DFT results

With DFT-r2SCAN, we obtain for B5 Ca2 Pd9 in P3m1 a crystal density of 7.55 g/cm^3, an E_coh of 4.86 eV per atom and an electronic DOS g(E_F) of 0.47 per eV per atom. With r2SCAN+U, we obtain for Ca4 Mg1 O5 in R-3m a crystal density of 3.42 g/cm^3. Calculations on Mn3FeIr2 in I41md with DFT-r2SCAN yield a crystal density of 12.49 g/cm^3, a decomposition energy ΔE_d (compound minus competing phases) of 45 meV/atom, an E_coh of 5.08 eV per atom and an electronic DOS g(E_F) of 0.42 per eV per atom. Calculations on Pt4 Rb1 Si1 in Cmcm (non-spin-polarized) with DFT-r2SCAN yield a crystal density of 12.62 g/cm^3, an E_coh of 5.14 eV per atom and an electronic DOS g(E_F) of 0.39 per eV per atom. With DFT-r2SCAN, we obtain for Hg3 Mg1 Na2 Tl3 in P63/mcm a crystal density of 9.20 g/cm^3, a decomposition energy ΔE_d (compound minus competing phases) of 58 meV/atom, an E_coh of 1.40 eV per atom and an electronic DOS g(E_F) of 0.35 per eV per atom. Calculations on BHF2 in P41212 with r2SCAN+D4 yield a crystal density of 1.65 g/cm^3 and a decomposition energy ΔE_d (compound minus competing phases) of 51 meV/atom. Calculations on Cl8 F3 Mn2 Na7 in Cmcm with r2SCAN+U yield a crystal density of 2.40 g/cm^3 and a decomposition energy ΔE_d (compound minus competing phases) of 28 meV/atom. Calculations on Au1 F4 Hg1 in P-1 with DFT-r2SCAN yield a crystal density of 7.50 g/cm^3 and an E_coh of 2.51 eV per atom. Calculations on EuScO3 in R-3 with DFT-r2SCAN yield a crystal density of 6.04 g/cm^3, a decomposition energy ΔE_d (compound minus competing phases) of 78 meV/atom and an E_coh of 6.37 eV per atom. Calculations on ZnH4C4O4 in C2 with DFT-PBE yield a crystal density of 2.03 g/cm^3, a decomposition energy ΔE_d (compound minus competing phases) of 96 meV/atom and an E_coh of 4.93 eV per atom. Experiment gives O5 Ti3 (C2/m) a density of 4.24 g/cm³ (monoclinic, theoretical density) and a cohesive energy of 6.5978 eV per atom (monoclinic, 0 K). With DFT-PBE, we obtain for O5 Ti3 in C2/m a crystal density of 4.21 g/cm^3, a decomposition energy ΔE_d (compound minus competing phases) of -8 meV/atom, an E_coh of 6.89 eV per atom and an electronic DOS g(E_F) of 0.44 per eV per atom. With DFT-r2SCAN, we obtain for Cs2 F6 S1 in R3m (non-spin-polarized) a crystal density of 3.72 g/cm^3 and an E_coh of 3.31 eV per atom. Calculations on Ba7 I6 O4 in P-1 with r2SCAN+rVV10 yield a crystal density of 4.79 g/cm^3 and an E_coh of 4.56 eV per atom. With DFT-PBE, we obtain for Li2 Se3 Zr1 in P63/mcm a crystal density of 4.49 g/cm^3, an E_coh of 4.17 eV per atom and an electronic DOS g(E_F) of 0.05 per eV per atom. With DFT-r2SCAN, we obtain for Zr2Ni2Sn in P42/mnm a crystal density of 8.16 g/cm^3, a decomposition energy ΔE_d (compound minus competing phases) of 37 meV/atom, an E_coh of 5.39 eV per atom and an electronic DOS g(E_F) of 0.54 per eV per atom. With DFT-r2SCAN, we obtain for Ba2LaOsO6 in C2/m a crystal density of 7.35 g/cm^3, a decomposition energy ΔE_d (compound minus competing phases) of -42 meV/atom and an E_coh of 5.99 eV per atom. Calculations on Ga1 Li2 Pt1 in F-43m with DFT-r2SCAN yield a crystal density of 8.51 g/cm^3, a decomposition energy ΔE_d (compound minus competing phases) of -54 meV/atom, an E_coh of 3.61 eV per atom and an electronic DOS g(E_F) of 0.33 per eV per atom. Experiment gives SmI3 (R-3) a density of 5.1 g/cm³. With r2SCAN+rVV10, we obtain for SmI3 in R-3 a crystal density of 4.99 g/cm^3. Calculations on Cl1 I3 Pd1 in Cc with r2SCAN+rVV10 yield a crystal density of 5.34 g/cm^3, a decomposition energy ΔE_d (compound minus competing phases) of 73 meV/atom and an E_coh of 2.25 eV per atom. Calculations on Gd1 I1 Se1 in Pmmn with r2SCAN+rVV10 yield a crystal density of 5.59 g/cm^3, a decomposition energy ΔE_d (compound minus competing phases) of 7 meV/atom and an E_coh of 4.72 eV per atom. Calculations on As2 Nb1 O8 Rb1 in C2/m with DFT-r2SCAN yield a crystal density of 3.75 g/cm^3, a decomposition energy ΔE_d (compound minus competing phases) of -6 meV/atom and an E_coh of 4.90 eV per atom. With r2SCAN+D4, we obtain for Bi1 I3 Li4 Se2 in R-3m a crystal density of 5.07 g/cm^3. With DFT-r2SCAN, we obtain for F7 La1 Ni1 in P-1 a crystal density of 5.36 g/cm^3 and an E_coh of 4.57 eV per atom. Calculations on Fe1 Ge1 in I-4m2 with DFT-r2SCAN yield a crystal density of 7.01 g/cm^3, a decomposition energy ΔE_d (compound minus competing phases) of 389 meV/atom, an E_coh of 3.93 eV per atom and an electronic DOS g(E_F) of 0.47 per eV per atom. With r2SCAN+U, we obtain for Co2 Cs3 O5 in P1 a crystal density of 4.97 g/cm^3 and a decomposition energy ΔE_d (compound minus competing phases) of 42 meV/atom. Calculations on Cr1 Li1 Te3 V1 in R-3 with r2SCAN+rVV10 yield a crystal density of 6.04 g/cm^3, a decomposition energy ΔE_d (compound minus competing phases) of 30 meV/atom and an E_coh of 3.65 eV per atom. As measured, Mn5 O8 (monoclinic, C2/m) has a density of 4.85 g/cm³ (293 K). With DFT-r2SCAN, we obtain for Mn5 O8 in R-3m a crystal density of 4.61 g/cm^3, an E_coh of 4.96 eV per atom and an electronic DOS g(E_F) of 0.179 per eV per atom. When Na2 O4 Si1 Zn1 (Pc) is measured, the density is 3.4 g/cm³ (single crystal). Calculations on Na2 O4 Si1 Zn1 in I-42m with DFT-r2SCAN yield a crystal density of 3.45 g/cm^3 and an E_coh of 4.72 eV per atom. With DFT-r2SCAN, we obtain for As2 Ba1 O1 Ti2 in P4/mmm a crystal density of 5.47 g/cm^3, a decomposition energy ΔE_d (compound minus competing phases) of -33 meV/atom, an E_coh of 5.15 eV per atom and an electronic DOS g(E_F) of 0.24 per eV per atom. Calculations on Ag2MgI4 in Fd-3m with DFT-PBE yield a crystal density of 5.10 g/cm^3, a decomposition energy ΔE_d (compound minus competing phases) of 90 meV/atom and an E_coh of 2.21 eV per atom. Calculations on K5As2O4(N3)3 in Cm with DFT (LDA) yield a crystal density of 2.74 g/cm^3. Calculations on Al1 Na1 O6 Pt2 in C2/m with r2SCAN+rVV10 yield a crystal density of 7.26 g/cm^3, a decomposition energy ΔE_d (compound minus competing phases) of 50 meV/atom and an E_coh of 4.93 eV per atom.